First-principles data

rev-vdW-DF2 gives the decomposition of surface-bound MoOCl₄ to surface-bound MoCl₄ and O on Mo(110) with 10.7 coadsorbed CO per nm² (in-plane cell area 1.12 nm²) (remark: this method missed its lab check on clean surfaces' barriers; the layer rearranges into a higher form than its reference, and a lower one may exist; any barrier to entering the layer is left out; only an estimate, as no saddle converged) an energy of the activated complex relative to the reactant in the gas phase of -0.28 eV. r2SCAN+rVV10//rev-vdW-DF2 predicts that the reaction Ru(chd)(CO)3* → Ru(cyclo[CH2CHCHCHCHCH])(CO)3* + H* on Ru(10-15) precovered with 5.9 O per nm² (1.69 nm² cell, chd: 1,3-cyclohexadiene) (remark: the same calculation in rev-vdW-DF2 missed its lab check on clean surfaces' barriers; the layer rearranges into a higher form than its reference, and a lower one may exist; the search may have missed a lower arrangement of the layer) has an energy of the activated complex relative to the reactant in the gas phase of -1.69 eV. rev-vdW-DF2 gives the decomposition of surface-bound IrH(CO)₄ to surface-bound Ir(CO)₄ and H on Ir(111) with 5.8 coadsorbed NH per nm² (in-plane cell area 1.03 nm²) (remark: this method missed its lab check on clean surfaces' barriers; the layer rearranges into a higher form than its reference, and a lower one may exist) an energy of the activated complex relative to the reactant in the gas phase of -2.60 eV.